Calculated properties

Calculations on Zr-doped Σ3 (112)[1-10] symmetric tilt grain boundary in bcc Mo (Γ = 1/0.73 atoms/nm²) with RPBE (remark: the same calculation in r2SCAN missed its lab check) yield a ΔE_seg for the most stable segregation site, bulk Mo substitutional reference (negative = attractive) of -0.04 eV.
Calculations on the etch step *GaCl + *N + HF(g) + HF(g) → *GaCl-F + *N-H + HF(g) (HF splitting its H-F bond over GaCl and N, with a second HF as the proton's relay) on GaN(0001), with three Cl for every four top Ga atoms (site with one N atom initially bonded to four Ga atoms (1.93, 1.94, 1.95, 1.98 Å), 1.05 nm² surface cell) with r²SCAN+rVV10 (remark: other bonds change too; the polar slab has an unscreened field) yield a zero-point-energy correction to the reactant co-adsorption energy before reaction of 0.08 eV.
With RPBE, we obtain for Ag (fcc) Σ=3 asymmetric tilt boundary, GB planes (110)/(114), rotation axis [1-10] (remark: not checked against measurements) a work of separation per unit area of 1.10 J/m2.
Calculations on SiI4 on am-HfO2 with a surface OH concentration of 6.7×10¹⁴ cm⁻² (adsorbed without dissociation, 0.84/nm²) with r²SCAN+rVV10 (remark: not checked against measurements; one small patch, and a learned potential made the glass; at best metastable, as a reacted form is lower in r2SCAN+rVV10) yield an adsorption energy, negative when adsorption is favourable of -1.58 eV.